Simulation summary

Task: estimate the r2SCAN+rVV10 result for InReS3 [P-1].
Answer: enthalpy of formation -0.66 eV atom⁻¹

Task: estimate the r2SCAN+U result for Mn2Ga2O5 [P63/mmc].
Answer: enthalpy of formation -2.02 eV atom⁻¹

Task: estimate the r2SCAN+rVV10 result for IrZn2Sb [Cmc21].
Answer: enthalpy of formation -0.26 eV atom⁻¹

Q: What does r²SCAN give for Ni2SiS4 [Fd-3m]?
A: The enthalpy of formation is -0.55 eV atom⁻¹.

Q: What does r2SCAN+rVV10 give for monoclinic PtTi2Te4 [P21/m, No. 11]?
A: The enthalpy of formation is -0.70 eV atom⁻¹.

Task: estimate the r²SCAN result for orthorhombic ZrReB3 [Cmcm, No. 63].
Answer: enthalpy of formation -0.67 eV atom⁻¹

Task: estimate the r2SCAN+rVV10 result for mackinawite (FeS).
Answer: enthalpy of formation -0.53 eV atom⁻¹
In experiments on FeS (pyrrhotite-α), the formation enthalpy is -100 kJ/mol (298 K).

Task: estimate the r²SCAN result for monoclinic NaSrNi2Ti8N12 [C2/m, No. 12].
Answer: enthalpy of formation -1.38 eV atom⁻¹

Q: What does r2SCAN+rVV10 give for triclinic MoTcBr7 [P-1, No. 2]?
A: The enthalpy of formation is -0.65 eV atom⁻¹.

Q: What does r2SCAN+rVV10 give for Ti2MoAs5 [Cm]?
A: The enthalpy of formation is -0.57 eV atom⁻¹.

Task: estimate the r2SCAN+U result for Sr2CuTaO6 [Fm-3m].
Answer: enthalpy of formation -2.69 eV atom⁻¹

Q: What does r²SCAN give for orthorhombic Sc3RhB2 [Pmmm, No. 47]?
A: The enthalpy of formation is -0.74 eV atom⁻¹.

Q: What does r2SCAN+rVV10 give for orthorhombic BiSc3O6 [Pmc21, No. 26]?
A: The enthalpy of formation is -3.19 eV atom⁻¹.

Task: estimate the r2SCAN+rVV10 result for monoclinic Ag2TiSnO6 [P2/m, No. 10].
Answer: enthalpy of formation -1.65 eV atom⁻¹

Q: What does r²SCAN give for hexagonal Mn2Co3Al [P63/mmc, No. 194]?
A: The enthalpy of formation is -0.21 eV atom⁻¹.

Q: What does HSE06 give for monoclinic Ca2TiReO6 [P21/c, No. 14]?
A: The enthalpy of formation is -2.72 eV atom⁻¹.

Q: What does r²SCAN give for monoclinic Mo6Fe5BeB6 [P21/m, No. 11]?
A: The enthalpy of formation is -0.34 eV atom⁻¹.

Task: estimate the r2SCAN+rVV10 result for orthorhombic SrCrSnAs2 [Pbcm, No. 57].
Answer: enthalpy of formation -0.67 eV atom⁻¹

Task: estimate the r2SCAN+rVV10 result for BiAlO3 [Cm].
Answer: enthalpy of formation -2.34 eV atom⁻¹

Q: What does r2SCAN+U give for rhombohedral CaFeSn(PO4)3 [R3c, No. 161]?
A: The enthalpy of formation is -2.50 eV atom⁻¹.

Task: estimate the r2SCAN+rVV10 result for tetragonal BeCdSn2As4 [I-42m, No. 121].
Answer: enthalpy of formation -0.21 eV atom⁻¹

Q: What does r2SCAN+rVV10 give for hexagonal GaTe?
A: The enthalpy of formation is -0.41 eV atom⁻¹.
Experimentally, GaTe (C2/m) has a formation enthalpy of -78.8 kJ/mol (298 K, calorimetry).

Q: What does HSE06 give for triclinic Al6WO12 [P-1, No. 2]?
A: The enthalpy of formation is -2.86 eV atom⁻¹.

Q: What does r²SCAN give for tetragonal Pd2CuHg [P4/mmm, No. 123]?
A: The enthalpy of formation is -0.18 eV atom⁻¹.

Q: What does r²SCAN give for LaYIrO5 [C2/m]?
A: The enthalpy of formation is -2.69 eV atom⁻¹.

Task: estimate the r2SCAN+rVV10 result for trigonal FeSe2 [P-3m1, No. 164].
Answer: enthalpy of formation -0.25 eV atom⁻¹
Experimentally, FeSe2 (phase not stated) has a formation enthalpy of -108.7 kJ/mol, or -0.3755 eV/atom (298.15 K, derived from measured decomposition enthalpy at 857 K, decomposition calorimetry).

Task: estimate the r2SCAN+U result for tetragonal Ga2MoO6 [P42/mnm, No. 136].
Answer: enthalpy of formation -1.99 eV atom⁻¹

Q: What does r²SCAN give for tetragonal VSb2 [I4/mcm, No. 140] (without spin polarization)?
A: The enthalpy of formation is -0.06 eV atom⁻¹.

Task: estimate the r²SCAN result for triclinic Sr2Ge2Si [P-1, No. 2].
Answer: enthalpy of formation -0.59 eV atom⁻¹

Task: estimate the r²SCAN result for Fe5N [P2/m].
Answer: enthalpy of formation -0.05 eV atom⁻¹

Task: estimate the r²SCAN result for Pt4Si [P21/m].
Answer: enthalpy of formation -0.44 eV atom⁻¹

Q: What does r²SCAN give for monoclinic Lu3CuO5 [P21/c, No. 14]?
A: The enthalpy of formation is -3.21 eV atom⁻¹.